{"formula": "W(110) surface with a 1/2 ML (2×1) oxygen overlayer in threefold sites", "case": "surface W atom (bonded to O and 10 W, and to C of the adsorbate; 1.1 Å below the adsorbate-free surface's top heavy atom) beside reacted HCOOH (split into CH2O (on W) and O (on W)), coverage 0.88 per nm²", "xc": "r²SCAN on r²SCAN+rVV10 geometries", "remark": "other products may be lower", "initial-state Bader charge of W (no core hole) [e]": 0.60, "Bader charge on W in the core-hole state, including the charge of the hole [e]": 0.01}
{"formula": "aqueous reaction of the HF2⁻ anion with Zn(OH)(H2O)2-OGa(OH)2(H2O) (a model cluster for oxides of In, Ga, Zn or Sn, including IGZO and ITO) that breaks the Zn-O bond", "case": "3 further explicit waters, etchant at 1 mol/L, an alternative to the lowest path found, a path on which the metal first binds the new group", "xc": "ωB97M-V/C-PCM//B3LYP-D4", "remark": "this method missed its lab check; the metal has fewer neighbors than in many solids, so may react far more easily than its film; the metal may hold too few waters; ωB97M-V's barriers on metals are below measured ones; forms with a further bridge, which can be much lower, were left out", "activation free energy at 25 °C (largest rise from the reactants or any earlier minimum) [kJ/mol]": 27.6}
{"formula": "reaction H2* → 2 H* on Mo(110) precovered with 1.7 PhMe per nm²", "case": "1.75 nm² cell", "xc": "rev-vdW-DF2", "remark": "this method missed its lab check on clean surfaces' barriers; the search may have missed a lower arrangement of the layer; the clean surface's cell may differ in width", "change in apparent activation energy relative to the clean surface, both measured from the gas phase [eV]": 0.02}
{"formula": "clean Cu(110)", "case": "ordered monolayer of the amine C8H19N (R-NH2 → RNH2*, R = octyl)", "xc": "r²SCAN+rVV10 on rev-vdW-DF2 geometries", "remark": "this kind of calculation missed its lab check", "optimal packing density among 3.72, 4.46 and 5.58 (lowest energy per molecule) [molecules/nm²]": 3.72}
{"formula": "AlClI2(ads) → AlClI(ads) + I(ads) on Al-terminated D023-ZrAl3(110)", "xc": "harmonic transition-state theory on optB88-vdW//rev-vdW-DF2", "remark": "the same calculation in rev-vdW-DF2 missed its lab check on barriers; the saddle is mainly another motion than the bond's breaking", "log10(k_f/s⁻¹) at 200 °C": 12.0, "log10(k_f/s⁻¹) at 300 °C": 12.1, "log10(k_f/s⁻¹) at 400 °C": 12.1, "log₁₀(k_−1/s⁻¹), reverse step, per site with θ = 1 for each reacting adsorbate, T = 300 °C": 10.4, "log10 of the reaction probability per gas-surface collision at 300 °C": 0.0}
{"formula": "monoclinic ZrO2", "case": "Zr-site Cu, net spin 3 μB at charge +2 and 2 μB at charge +1", "xc": "DD-r²SCAN", "remark": "the same atoms are lower as another defect; the spin is unsure; the host also self-traps holes; such values missed their lab check", "E_opt (vertical), hole photoionization to the valence band from charge +2 [eV]": 2.04}
{"formula": "gas-phase dissociative ionization e⁻ + PH(NEt2)2 → PH(NEt2) + NEt2⁺ (rearranged) + 2 e⁻", "xc": "B2GP-PLYP-D3(BJ)//ωB97X-D3(BJ)", "remark": "not checked against measurements", "thermochemical onset at 0 K [eV]": 7.82}
{"formula": "AlN(10-10) slab with a single H adsorbed on every top-layer N and a single OH on every top-layer Al", "case": "band of the antisymmetric Al-N stretch of NH bonded to three Al (one mode per cell) at the reacting site before the step O-H* + HfCl4 → O-HfCl3* + HCl, 0.9 nm² cell", "xc": "rev-vdW-DF2", "remark": "not checked against measurements; less sure, as it couples to atoms that were held", "infrared intensity per cell for polarization perpendicular to the surface [km/mol]": 1.1}
{"formula": "rutile GeO2", "sg": "P42/mnm, tetragonal", "case": "Ge vacancy defect, net spin 1 μB at charge -3 and 0 μB at charge -4", "xc": "r2SCAN", "remark": "such barriers missed their lab check, and real ones can be far lower", "electron capture barrier E_b (classical, CCD, initial charge state q = -3) [eV]": 0.22, "ΔE_b for e⁻ capture (Marcus), initial charge state -3 [eV]": 0.25, "non-radiative hole-capture barrier by Marcus theory, starting from charge state -4 [eV]": 0.31}
{"formula": "amorphous SiO2 surface with 1.4 free OH/nm²", "case": "etch step (*O)3Si(OH) + HF(g) → (*O)3SiF + H2O(g) (HF replacing OH), at the Si that starts bonded to O at 1.62, O at 1.64, O at 1.64 and O at 1.66 Å, whose 1.62 Å bond breaks, 1.45 nm² cell", "xc": "r²SCAN+rVV10", "remark": "one patch of a glass that a learned potential made; one site of one small amorphous model; other bonds change too; the surface is metastable, as it has a lower form", "vibrational zero-point correction to ΔE‡ with respect to the pre-reaction adsorption complex [eV]": -0.05}
{"formula": "monoclinic HfO2", "sg": "P21/c, monoclinic", "case": "Hf-site Sn adjacent to Hf-site Y, charge +1, spin 1, about C1 symmetry, nucleus: Y with 7 O at 2.20 to 2.38 Å, part of the defect, 2.25 Å from the atom with the most spin", "xc": "HSE06", "site spin magnetisation (Voronoi-cell integration) [electrons]": 0.005, "spin-up minus spin-down p occupation in the atom's PAW sphere [electrons]": 0.008, "f-electron spin density integrated over the atomic PAW sphere [electrons]": 0.002}
{"formula": "Si30C10O55H30 model of organosilicate glass (SiCOH) with a methyl-to-silicon ratio of 1:3", "case": "reaction Si-CH3 + H2S → Si-SH + CH4 of one molecule with one Si-CH3 bond, at one 1.84 Å bond picked for a low transition state, with the attacked Si bonded to 3 O and 1 C, and the leaving C to 3 H and 1 Si at angles of 111°, 111° and 111° to the bond", "xc": "transition-state theory on r²SCAN+rVV10", "remark": "not checked against measurements; the glass is a bond-switching model; may be several orders of magnitude too high; no tunnelling or back reaction", "log₁₀ k (k in s⁻¹, from the reactant complex, 25 °C)": -29.1, "common logarithm of the rate per bond in s⁻¹ at sorption equilibrium with 1 bar of gas at 25 °C": -30.1}
{"formula": "ZrN", "sg": "Fm-3m, cubic", "case": "Br trapped at a vacancy of N", "xc": "RPBE on rescaled r²SCAN geometries", "remark": "not checked against measurements; the small cell strains the interstitial, raising its energy", "log₁₀ c_v for 50% Br trapping at 100 °C (c_v in vacancies per host atom)": -74.2, "log₁₀ c_v for 50% Br trapping at 400 °C (c_v in vacancies per host atom)": -40.9, "log₁₀ c_v for 50% Br trapping at 800 °C (c_v in vacancies per host atom)": -25.4}
{"formula": "C on Ga's site with added H near the interface of Si3N4 on the polar faces of GaN", "case": "0.5 Å into the GaN from interface 1, the Ga face, (0001), of GaN against Si3N4", "xc": "r2SCAN", "remark": "one site in one model; includes a wider rearrangement of the stack; the same calculation in HSE06 missed its lab check", "+2/0 CTL relative to the GaN VBM [eV]": 1.65}
{"formula": "amorphous phase of InGaZnO4", "case": "reaction Zn-O + H2S → Zn-SH + H-O of one molecule with one Zn-O bond, at one 1.97 Å bond picked for a low transition state and for a low product, with the attacked Zn bonded to 4 O, and the leaving O to 2 Zn and 2 In at angles of 84°, 113° and 166° to the bond", "xc": "r²SCAN on r²SCAN+rVV10 geometries", "remark": "not checked against measurements; a learned potential made the glass; other bonds change too; the search is unsure in glasses with a metal", "energy of the pre-reaction complex relative to the gas-phase molecule and the bare glass [eV]": 1.46}
{"formula": "alpha-Al2O3", "sg": "R-3c", "case": "Ca on Al's site next to Hf on Al's site, charge +2, spin 1, about C1 symmetry, nucleus: Ca with 6 O at 2.06 to 2.38 Å, part of the defect, 4.13 Å from the atom with the most spin", "xc": "DD-PBE0 on HSE06 geometries", "remark": "the isotropic part lacks core polarization", "⁴³Ca Fermi-contact hyperfine constant [MHz]": -13.1, "anisotropic ⁴³Ca hyperfine constant b (A∥ = a + 2b) [MHz]": -1.73}
{"formula": "clean, adatom-reconstructed silicon(111)-2×2 surface", "case": "band of the Si-H stretch of SiH bonded to three Si (mixed with the antisymmetric Ge-H stretch of GeH3 bonded to Si; one mode per cell) at the reacting site after the step GeH4(g) → GeH3* + H* (at an adatom and the nearest rest atom (bare Si and bare Si)), 1.5 nm² cell", "xc": "rev-vdW-DF2", "remark": "not checked against measurements; the product may have lower forms", "infrared intensity per cell for polarization perpendicular to the surface [km/mol]": 7.4}
{"formula": "aqueous Si-Ge scission with HF as the etching species (SiF3-Ge(SiH3)3 cluster for SiGe)", "case": "3 further explicit waters, etchant at 1 mol/L, associative path", "xc": "PBE0-D3(BJ)/SMD//B3LYP-D4", "remark": "this method missed its lab check; in ωB97M-V/SMD it lies below a neighboring minimum, so is no barrier from that side", "ΔG at 25 °C from the separated reactants to the first transition state (Si–F bond formation with hydrogen transfer) [kJ/mol]": 29.7, "ΔG‡ of TS3 for Si–O formation with H transfer at 25 °C, measured from the separated reactants [kJ/mol]": 57.4}
{"formula": "a shorted capacitor of polar (Pca21) ZrO2 (111) between Ru(0001) electrodes", "case": "6 cation planes thick, hcp Ru strained to fit the film, abrupt single-domain model, polarization counted from cubic fluorite, with 1/2 H added for each outermost cation at its top interface, polarized away from the top interface", "xc": "PBEsol on r²SCAN+rVV10 geometries", "remark": "not checked against measurements", "n-type Schottky barrier shift at the top interface with respect to the stoichiometric case [eV]": 0.06}
{"formula": "reaction AlH3(N(CH3)3)* → AlH3* + N(CH3)3* on Al/Ir-terminated IrAl(110) precovered with 3.9 Al per nm²", "case": "1.02 nm² cell", "xc": "harmonic transition-state theory on r²SCAN+rVV10//rev-vdW-DF2", "remark": "the same calculation in rev-vdW-DF2 missed its lab check on clean surfaces' barriers; the surface itself rearranges; the barrier may be far too high, as the path may not begin at the reactant's lowest pose; only an estimate, as no saddle converged; may be too fast, as any rise to the separated fragments isn't counted", "log10(k_f/s⁻¹) at 200 °C": 5.3, "log10(k_f/s⁻¹) at 300 °C": 7.0, "log10(k_f/s⁻¹) at 400 °C": 8.1}
{"formula": "the reaction TaI2* → TaI* + I* on Al-terminated Al3Ta(110) precovered with 9.3 C per nm²", "case": "1.4 nm² cell", "xc": "harmonic transition-state theory on optB88-vdW//rev-vdW-DF2", "remark": "the same calculation in rev-vdW-DF2 missed its lab check on clean surfaces' barriers; the surface itself rearranges; the layer rearranges into a lower form than its reference; the layer has a lower arrangement that the search missed; counts from the reactant's rearranged layer; the top may be too high, as its layer is in a higher form than the reactant's; the search may have missed a lower arrangement of the layer; may include a further rebuilding of the surface", "log₁₀(k_−1/s⁻¹), reverse step, per site with θ = 1 for each reacting adsorbate, T = 300 °C": 2.5}
{"formula": "4H-SiC", "case": "Si-site B adjacent to the O interstitial, 4H polytype, charge -1, Cs symmetry, local vibrational mode: the 4th highest of 5, in a phonon gap", "xc": "r2SCAN", "kinetic energy fraction of the mode localized on a C neighbor at 1.73 Å from the defect B": 0.35, "kinetic energy fraction of the mode localized on a C neighbor at 1.72 Å from the defect B": 0.22, "mode kinetic energy fraction on the defect B": 0.21, "angle between the c axis and the displacement of the defect B atom [°]": 90}
{"formula": "a shorted capacitor of wurtzite AlN (0001) between Al(111) electrodes", "case": "12 cation planes thick, fcc Al strained to fit the film, abrupt single-domain model", "xc": "PBEsol on r²SCAN+rVV10 geometries", "remark": "not checked against measurements; an electrode reconstructed", "through-thickness electric field in the film (positive along P, negative against it) [MV/cm]": 0.4}
{"formula": "reaction RuCp2* → Ru(Cp)* + (Cp)* on Ru(0001) precovered with 3.8 CO per nm²", "case": "1.59 nm² cell", "xc": "rev-vdW-DF2", "remark": "the saddle is mainly another motion than the bond's breaking", "Ru-C bond length in the transition state (breaking bond) [Å]": 2.21, "imaginary frequency of the transition state (magnitude, rigid slab) [cm⁻¹]": 77, "net Bader charge on the adsorbate in the activated complex [e]": 0.10, "change in forward activation energy on including zero-point energy [eV]": -0.08}